Calculations on Ti₂Si in #140 with r²SCAN yield a shear modulus of 109 GPa and a tensile modulus of 264 GPa. With r²SCAN, we obtain for NbW₂C₂ in #166 a bulk modulus K of 326 GPa. Calculations on Ca2YNbO6 in P21/c with Boltzmann equation in r2SCAN yield a proportion of the phonon thermal conductivity due to interband tunnelling at 300 K in r2SCAN of 25.28 %, a κL,max/κL,min at 300 K (r2SCAN, BTE) of 1.17, a r2SCAN BTE phonon thermal conductivity κph in the direction of poorest heat conduction at 300 K of 2.54 W/mK, a r2SCAN average phonon linewidth-to-frequency ratio at 300 K of 3.8 % and a r2SCAN BTE lattice thermal conductivity at 300 K, averaged over x, y and z of 2.74 W/mK. Calculations on CdZnGe₂P₄ in #82 (carriers: electrons) with HSE06 with spin-orbit coupling where it matters, over all directions yield an electron effective mass m* of 0.26 m₀. As measured, KTaO3 (Pm-3m) has a density of 7.013 g/cm³ (perovskite type, X-ray cell volume). With r²SCAN, we obtain for KTaO3 in Pm-3m a ρ of 7.01 g/cm³, an energy above the convex hull of competing phases of -86 meV per atom and an E_coh of 6.39 eV/atom. As measured, MgGeO3 (phase not stated) has a formation enthalpy of -1208.3 kJ/mol (298 K). Calculations on perovskite magnesium metagermanate in #62 with r²SCAN yield an E_f of -2.25 eV/atom. Calculations on molybdenum sulfoselenide in #164 with r2SCAN+D4 yield a bulk modulus K of 49 GPa. Calculations on Cs₂BiHgBr₆ in #225 with r2SCAN+rVV10 yield an E_f of -1.23 eV/atom. In experiments on ZnO (P63mc), the thermal conductivity is 0.54 W/(cm K), or 54 W/(m K) (wurtzite, approximate value). With Boltzmann equation in r2SCAN, we obtain for wurtzite zinc monoxide a wave-like tunneling fraction of the lattice thermal conductivity at 300 K from the Boltzmann transport equation with r2SCAN of 0.00 %, a κL,max/κL,min at 300 K (r2SCAN, BTE) of 1.14, a minimum over directions of the r2SCAN lattice thermal conductivity (LTC) at 300 K of 46.6 W/mK, a mean phonon Γ/ω at 300 K (r2SCAN BTE) of 0.80 % and a r2SCAN BTE lattice thermal conductivity at 300 K, averaged over x, y and z of 48.80 W/mK. Calculations on InZr₄N₃ in #194 with r²SCAN yield an E_f of -1.59 eV/atom. Calculations on Co2Si3 in P-4c2 with r2SCAN, from the optical spectrum yield a plasma frequency of the conduction electrons of 3.53 eV. Calculations on HfH2S in P-3m1 (temperature: 600, bands: hse06, carriers: electrons, doping: 19) with r2SCAN's bands fitted to HSE06's (with spin-orbit coupling) yield an Eg of the adopted band structure in HSE06 with spin-orbit interaction of 1.57 eV. Calculations on the (110) face of Li₄FeSbTe₂O₁₂ in #1 with r²SCAN (remark: may be polar) yield a γ_surf of 1.20 J m⁻². Calculations on silicon diphosphate in #176 with r2SCAN+rVV10 yield a net magnetization of 0.00 μB/atom. Calculations on the (021) face of Li₅Ga₆ in #65 with r²SCAN yield an electron work function of 3.20 eV. Calculations on wolframite-type MnMoO4 in P2/c with r2SCAN+U+rVV10 yield a min. optical phonon freq. of 105 cm^-1. With r2SCAN, Reuss's bound at 300 K, we obtain for La3GaO6 in Cmc21 a BR (300 K, r2SCAN) of 117.5 GPa. Calculations on Li₇NbO₆ in #146 with HSE yield a HSE06 BTE lattice thermal conductivity κL in the best-conducting direction at 300 K of 4.22 W/mK. Calculations on GdGaCl in #166 with r2SCAN+rVV10 yield a bulk modulus K of 38 GPa. With r²SCAN, we obtain for Sr₂PdO₄ in #139 a net magnetization of 0.00 μB/atom. With r2SCAN+rVV10, we obtain for NaHgBr₃ in #62 an E_f of -1.00 eV/atom. Calculations on Ho₂Mg in #63 with r2SCAN+rVV10 yield a ρ of 7.04 g/cm³ and a N(EF) of 0.94 per eV per atom. In experiments on Y2O3 (Ia-3), the formation enthalpy is -455.4 kcal/mol (cubic, 298 K). Calculations on cubic yttrium sesquioxide in #206 with r²SCAN yield an E_f of -3.87 eV/atom. Calculations on LiTi(HAsO4)(AsO4) in Pc with r2SCAN+U yield an E_f of -1.95 eV/atom.